ZrTi3N4O2 (space group Cm) | r2SCAN+rVV10 (remark: doubtful: the cell and its end members may not have kept one structure) | energy of mixing from Ti2N2O and Zr2N2O in the C2/m structure -6.381 meV/atom
ZrTiN2O (space group C2/m) | HSE06 (remark: doubtful: the cell and its end members may not have kept one structure) | energy of mixing from Ti2N2O and Zr2N2O in the C2/m structure -39.68 meV/atom